DFT results

[DD-PBE0 on HSE06 geometries] rutile TiO2 in P4_2/mnm, tetragonal, Pt-for-Ti substitution (Pt_Ti), charge -1, spin 1/2, about D2h symmetry, nucleus: Ti with 6 O at 1.91 to 2.01 Å, 2.95 Å from the atom with the most spin, mean of 2 alike (remark: not checked against measurements): ⁴⁷Ti quadrupolar coupling constant = 17.7 MHz